{"formula": "oxygen vacancy near the a-Al2O3/a-In3GaZn2O8 interface", "case": "interface 2, depth 5.2 Å into a-Al2O3, first shell of 3 Al, Fermi energy at the a-In3GaZn2O8 VBM, molecular O2 as reference", "xc": "HSE", "remark": "one site in one model; not checked against measurements", "defect formation energy in charge state +1 [eV]": 3.86, "defect formation energy in charge state 0 [eV]": 6.67}
{"formula": "Pbcn ZrO2 (111) slab in vacuum (5 cation layers)", "case": "lattice allowed to relax in the film plane, areas evaluated as cut, nothing adsorbed, axes of the 5.0 × 5.6 × 5.2 Å cell", "xc": "one-shot HSE06 on r2SCAN+rVV10 orbitals and geometries", "remark": "not checked against measurements; the Pbcn crystal isn't quite a minimum; the film left that phase as it relaxed, and what it became depends on the search", "slab energy in excess of the bulk crystal divided by the total area of both surfaces [J/m2]": 0.691, "energy measured from that of the bulk P21/c monoclinic structure [meV per cation]": 316.5}
{"formula": "the reaction Ru(PhEt)(chd)* → Ru(chd)* + PhEt* on Ru(0001) precovered with 5.0 O per nm²", "case": "1.59 nm² cell, PhEt: ethylbenzene, chd: 1,3-cyclohexadiene", "xc": "r2SCAN+rVV10//rev-vdW-DF2", "remark": "the same calculation in rev-vdW-DF2 missed its lab check on clean surfaces' barriers; the clean surface's value is doubtful; DFT didn't follow the whole path; the saddle is mainly another motion than the bond's breaking", "transition-state energy relative to that on the clean surface, both referenced to the gas phase [eV]": -0.20}
{"formula": "amorphous organosilicate dielectric (SiCOH) containing one -CH3 group per silicon atom (simulated as Si22C22O33H66)", "case": "reaction Si-CH3 + HCl → Si-Cl + CH4 of one molecule with one Si-CH3 bond, scission of a representative 1.84 Å bond, with 3 O and 1 C around the attacked silicon and 3 H and 1 Si around the leaving carbon, whose other bonds lie 111°, 111° and 111° from it", "xc": "r2SCAN on r2SCAN+rVV10 geometries", "remark": "barely checked against measurements; the glass is a bond-switching model; probably about 0.2 eV too low, to judge by coupled cluster on molecules", "ΔE‡ (relative to the separated gas molecule and glass) [eV]": 1.83, "E_a (from the molecule's lowest state next to the bond) [eV]": 2.11}
{"formula": "antipolar orthorhombic (Pbca) HfO2 with In on 6.25% of the cation sites and Ta on 6.25% of the cation sites", "case": "stress-free, one quasi-random Hf28In2Ta2O64 cell", "xc": "GGA-PBEsol", "remark": "not checked against measurements", "computed band gap (counting any defect levels) [eV]": 3.75}
{"formula": "EtSH adsorbed on a free monolayer of h-BN", "case": "molecular adsorption, coverage 0.74 nm⁻²", "xc": "ωB97M-V//r2SCAN+rVV10", "remark": "not checked against measurements", "electronic adsorption energy ΔE_ads, exothermic negative [eV]": -0.36}
{"formula": "Si(100)-(2×1) surface with every surface dimer terminated by one F per atom", "case": "etch step F2(g) → F (on a further Si) + F (on its neighbour Ge and a further Si), with the surface's Ge-Si parted (the first reaction of F2 near the Si-Ge back bond of (*Ge)(*Si)SiF2; once the site has reacted with 1 F2; Ge in place of one of the site's Si neighbours), periodic surface cell, 1.18 nm² in area", "xc": "transition-state theory on rev-vdW-DF2//r2SCAN+rVV10", "remark": "r2SCAN+rVV10 missed its lab check on barriers; another bond may react more easily; the saddle may be that of another motion", "log10 of the reaction rate per free site (s⁻¹) from the gas at 1 Torr and 25 °C": 4.1, "log10 of the reaction rate per free site (s⁻¹) from the gas at 1 Torr and 250 °C": 3.9, "log10 of the reaction rate per free site (s⁻¹) from the gas at 1 Torr and 600 °C": 3.9}
{"formula": "InGaZnO4", "sg": "P2/m", "case": "vacancy of Ga next to a vacancy of O, Ga and Zn ordered in rows, charge 0, spin 1/2, on the O site with 2 Ga and 2 Zn at a mean 1.99 Å, about C1 symmetry, nucleus: O with 1 Ga at 1.88 Å and 1 Zn at 1.99 Å, with the most spin", "xc": "HSE", "¹⁷O A-tensor eigenvalue of smallest magnitude [MHz]": 76.5, "intermediate-magnitude principal value of the ¹⁷O hyperfine tensor [MHz]": 77.7, "¹⁷O A-tensor eigenvalue of largest magnitude [MHz]": -294, "core-polarization contribution to the ¹⁷O isotropic hyperfine coupling constant [MHz]": 106}
{"formula": "As_Ta in TaSi2(10-12) (Si-terminated, site depth 3.3 Å)", "xc": "RPBE on rescaled rev-vdW-DF2 geometries", "remark": "the same calculation in rev-vdW-DF2 missed its lab check on pure metals; metastable, as a structure with a displaced host atom lies lower", "substitutional incorporation energy (As source: gaseous AsH3 minus 3/2 H2, Ta sink: crystalline Ta) [eV]": 3.58}
{"formula": "tetragonal SrTiO3", "sg": "I4/mcm", "case": "Al on Ti's site, charge 0, spin 1/2, about C1 symmetry, nucleus: O with 1 Al at 1.91 Å, 1 Ti at 1.91 Å and 3 Sr at 2.74 to 2.78 Å, 2.62 Å from the atom with the most spin", "xc": "HSE", "remark": "this charge is never the stable one; some of the distortion may be the host's own", "isotropic ¹⁷O HFCC [MHz]": -11.5, "¹⁷O anisotropic HFCC A_aniso (A∥ = A_iso + 2A_aniso) [MHz]": -11.7, "net unpaired spin inside the atomic Voronoi polyhedron [electrons]": 0.067, "local s-channel spin population (PAW-sphere projection) [electrons]": 0.002, "site-projected net spin of p character (PAW sphere) [electrons]": 0.061}
{"formula": "amorphous HfO2 with 6.7 OH/nm²", "case": "reaction Hf(NMe2)4 → HfC8H24N4(H)* (in which the surface's O-H bond parts, with what it took from the surface in brackets; Hf(NMe2)4 = tetrakis(dimethylamido)hafnium) at a full inhibitor layer of 3-hexyne (bound by hexyne + H* → C6H11*; 2.5 per nm²), less one molecule per cell,, surface cell area 1.19 nm², p = 10 Pa", "xc": "transition-state theory on optB88-vdW//r2SCAN+rVV10", "remark": "not checked against measurements; an unconfirmed saddle; one patch of a glass that a learned potential made; with estimated vibrations", "log10(k/s⁻¹) from the adsorbed state at 250 °C": 9.9}
{"formula": "single gas-phase pair of neutral Ca and Rh atoms", "case": "lowest-lying state found, measured from the free-atom dissociation limit", "xc": "scalar-relativistic CCSD(T)", "remark": "not checked against measurements", "interaction energy at a separation of 0.7 Å [eV]": 530.9, "interaction energy at a separation of 0.8 Å [eV]": 306.3, "interaction energy at a separation of 0.9 Å [eV]": 180.9, "interaction energy at a separation of 1 Å [eV]": 109.8, "interaction energy at a separation of 1.1 Å [eV]": 67.55, "interaction energy at a separation of 1.2 Å [eV]": 41.28}
{"formula": "interstitial-type H defect near the boundary of non-crystalline ZrO2 on non-crystalline Al2O3", "case": "2.8 Å from interface 1 in a-ZrO2, bonded to 1 O for q = +1 and to 2 Zr for q = -1", "xc": "r²SCAN", "remark": "one site in one model; shallow levels aren't counted; its depth differs with its charge", "equilibrium charge state for E_F = E_VBM of a-ZrO2 [e]": 1, "defect charge state with the Fermi level at the conduction band edge of amorphous ZrO2 [e]": -1}
{"formula": "Ru atom inserted into amorphous Y2Si2O7", "case": "in charge state +3, E_F = (E_VBM + E_CBM)/2, averaged over the most favourable site per cell", "xc": "DD-PBE0 on r2SCAN geometries", "remark": "not checked against measurements; a learned potential made the glass", "solution energy with a gas-phase Ru atom as reference [eV]": -2.38}
{"formula": "cubic Laves phase NbBe2", "case": "relaxed using the r2SCAN functional", "xc": "r2SCAN + Boltzmann transport with a constant relaxation time", "remark": "this method missed its lab check on Hall coefficients for a constant mean free path", "weak-field ordinary Hall coefficient at 295 K [×10⁻¹⁰ m³/C]": 3.14}
{"formula": "SiH3OC(CH3)(CHC(CH3)(O)) on the (211) surface of rhodium", "xc": "rev-vdW-DF2", "remark": "this method missed its lab check on binding energies; a lower, chelated state may have been missed", "free energy of adsorption with harmonic vibrational contributions at 200 °C and 10 Pa [eV]": -0.96, "free energy of adsorption with harmonic vibrational contributions at 300 °C and 10 Pa [eV]": -0.67, "free energy of adsorption with harmonic vibrational contributions at 400 °C and 10 Pa [eV]": -0.37}
{"formula": "gaseous n-C4H10", "case": "name: butane", "xc": "binary-encounter-Bethe (BEB) theory on Hartree-Fock orbitals with an ωB97M-V threshold", "peak electron-impact total ionization cross section (TICS) [Å²]": 11.3}
{"formula": "bare RuAl(110)", "case": "surface Ru atom (bonded to H, 6 Al and 4 Ru, and to Si of the adsorbate; 0.1 Å above the adsorbate-free surface's top heavy atom; one of 2 alike) beside reacted SiH3(NMe2) (split into C2H7NSi (on Al and Ru) and 2 × H (on Ru)), coverage 1.00 per nm²", "xc": "r2SCAN ΔSCF on r2SCAN+rVV10 geometries", "remark": "its lab check passed, but had no case like this; other products may be lower", "Ru 3d5/2 BE shift from the substrate signal [eV]": 0.28, "initial-state term of ΔE_B(Ru 3d5/2) relative to the substrate line [eV]": 0.20, "ΔBE_final(Ru 3d5/2) vs. substrate peak [eV]": 0.08}
{"formula": "wurtzite ZnO doped with 16.7% Mg on the cation sites", "case": "(0001) film, equibiaxial strain -1%, one SQS realization, cell contents Zn40Mg8O48", "xc": "r²SCAN", "remark": "not checked against measurements", "clamped static relative permittivity perpendicular to the c axis": 7.86, "low-frequency dielectric constant for E ∥ c, clamped cell": 8.68}
{"formula": "gas-phase oxidative addition CoCp(CO) + SiH2Cl2 → CoH(SiHCl2)Cp(CO)", "xc": "collision-limit rate theory on PW6B95-D3(BJ)//ωB97X-D3(BJ)", "remark": "the same calculation in ωB97M-V missed its lab check on rates; no saddle was found, and the real rate may be far lower; needs a change of spin, so may be far slower; may be far slower at low pressure", "log10 of the upper limit to the high-pressure rate constant (cm³ molecule⁻¹ s⁻¹) for the singlet pathway at 100 °C": -9.5, "log10 of the upper limit to the high-pressure rate constant (cm³ molecule⁻¹ s⁻¹) for the singlet pathway at 200 °C": -9.5, "log10 of the upper limit to the high-pressure rate constant (cm³ molecule⁻¹ s⁻¹) for the singlet pathway at 300 °C": -9.6, "log10 of the upper limit to the high-pressure rate constant (cm³ molecule⁻¹ s⁻¹) for the singlet pathway at 400 °C": -10.0}
{"formula": "AlOF in the amorphous phase", "case": "reaction Al* + 3 F* + 3 HCl(g) → Al vacancy + AlCl3(g) + 3 HF(g) at a top Al atom (originally bonded to 4 F and 2 O), after surface restructuring, in a cell of 1.39 nm²", "xc": "HSE06-D3(BJ)//r2SCAN+rVV10", "remark": "r2SCAN+rVV10 missed its lab check on which materials etch; one site of one small amorphous model", "overall reaction energy per removed atom [eV]": 5.74}
{"formula": "Fe interstitial inside the layer of free-standing monolayer 2H-WSe2", "xc": "rev-vdW-DF2", "remark": "the same atoms are lower as another defect; not checked against measurements", "ΔH_f(q = 0) vs bcc Fe [eV]": 3.55}
{"formula": "NiSi", "sg": "Pnma", "case": "P migration by the interstitial mechanism, at rest P takes a site of Ni and pushes that atom out", "xc": "RPBE on rescaled r2SCAN geometries", "remark": "not checked against measurements; reaching this path from the most stable site may cost more", "migration barrier for 3D diffusion without ZPE correction [eV]": 1.64, "migration energy E_m for three-dimensional diffusion including r2SCAN ZPE [eV]": 1.62}
{"formula": "non-crystalline Ga2O3", "case": "O atom (bonded to 2 Ga; 3.08 Å from the defect) at an O vacancy (charge +2; the missing O was bonded to 4 Ga; nearest metals Ga at 2.1 Å, Ga at 2.2 Å, Ga at 2.3 Å, Ga at 2.4 Å and Ga at 3.3 Å)", "xc": "LAK on r2SCAN geometries", "remark": "such values missed their lab check; a learned potential made the glass", "oxygen-17 quadrupolar coupling C_Q [MHz]": 4.54}